HSE06 predicts that a vacancy–vacancy defect pair (VN–VSi) in β-silicon nitride (N site type: 3 × Si at mean 1.73 Å, spin polarization 2 μB at q = +1 and 1 μB at q = 0) (remark: such barriers missed their lab check, and real ones can be far lower) has a Marcus-theory energy barrier to hole capture, initial charge 0 of 0.01 eV.
HISS gives interstitial H in alpha-Al2O3 [R-3c] (net spin 0 μB at charge +1 and 1 μB at charge 0) (remark: one charge is never the lowest (negative U); other motions may carry the capture; one vibration describes it poorly; from an extrapolated curve; such barriers missed their lab check, and real ones can be far lower) a Marcus-theory energy barrier to hole capture, initial charge 0 of 0.25 eV.
r²SCAN predicts that interstitial F next to interstitial H in monoclinic HfO2 [P21/c] (net spin 1 μB at charge -1 and 0 μB at charge -2, in a metastable form at charge -1) (remark: one charge is never the lowest (negative U); the pair isn't bound at some charges; the host also self-traps holes; such barriers missed their lab check, and real ones can be far lower) has a Marcus-theory energy barrier to hole capture, initial charge -2 of 0.02 eV.
r²SCAN gives a magnesium dopant on a silicon site (MgSi) in alpha-quartz silica (N↑ − N↓ equivalent to 1 μB at q = -1 and 0 μB at q = -2) (remark: such barriers missed their lab check, and real ones can be far lower) a Marcus-theory energy barrier to hole capture, initial charge -2 of 1.16 eV.
HSE06 gives interstitial N in β-Ga2O3 [C2/m] (net spin 1 μB at charge 0 and 0 μB at charge -1, in a metastable form at charge 0) (remark: the carrier changes its orbital on the way; the host also self-traps holes; such barriers missed their lab check, and real ones can be far lower) a Marcus-theory energy barrier to hole capture, initial charge -1 of 0.17 eV.
HSE06 predicts that an osmium dopant on a gallium site (OsGa) in wurtzite gallium nitride (N↑ − N↓ equivalent to 2 μB at q = +3 and 1 μB at q = +2) (remark: such barriers missed their lab check, and real ones can be far lower) has a Marcus activation energy for electron capture by the defect in charge state +3 of 2.38 eV, a classical activation energy for hole capture at charge +2, from the CC diagram of 0.01 eV and a Marcus-theory energy barrier to hole capture, initial charge +2 of 0.01 eV.
HISS predicts that a vacancy–vacancy defect pair (VC–VC) in 4H-silicon carbide (C(k) and C(k) sites, total magnetization 1 μ_B (q = +1) and 0 μ_B (q = 0)) (remark: such barriers missed their lab check, and real ones can be far lower) has a Marcus activation energy for electron capture by the defect in charge state +1 of 0.53 eV and a Marcus-theory energy barrier to hole capture, initial charge 0 of 0.93 eV.
r²SCAN gives a substitutional scandium impurity (ScSi) in diamond cubic silicon [Fd-3m] (N↑ − N↓ equivalent to 1 μB at q = 0 and 0 μB at q = -1) (remark: other motions may carry the capture; the carrier changes its orbital on the way; from an extrapolated curve; such barriers missed their lab check, and real ones can be far lower) a Marcus activation energy for electron capture by the defect in charge state 0 of 0.22 eV.
r²SCAN gives a sulfur dopant on an oxygen site (SO) in bixbyite indium oxide (N↑ − N↓ equivalent to 0 μB at q = +6 and 1 μB at q = +5) (remark: it has rearranged away from the named sites; the same atoms are lower as another defect; one charge is never the lowest (negative U); an unsure charge correction; one vibration describes it poorly; from an extrapolated curve; such barriers missed their lab check, and real ones can be far lower) a Marcus activation energy for electron capture by the defect in charge state +6 of 0.15 eV.
DD-r2SCAN gives a vacancy–vacancy defect pair (VO–VZn) in InGaZnO4 (IGZO) [P2/m] (with an ordered cation distribution, O site with local environment 2 Ga + 2 Zn, mean neighbour distance 1.99 Å, net spin moment 0 μB when the charge is +2 and 1 μB when it is +1, in a metastable geometry when it is +2) (remark: may be a broken-symmetry spin state; one charge is never the lowest (negative U); such barriers missed their lab check, and real ones can be far lower) a Marcus activation energy for electron capture by the defect in charge state +2 of 0.70 eV and a Marcus-theory energy barrier to hole capture, initial charge +1 of 0.01 eV.